DFT results

Copper diffusing by the vacancy mechanism in titanium carbide [Fm-3m, no. 225] (on Ti's site, paired with a vacancy of Ti) was studied in HSE06 on r²SCAN geometries (remark: not checked against measurements; a lower path may be missing; activation energies built on it missed their lab check), where its upper-bound activation energy for migration in three dimensions equals 4.57 eV.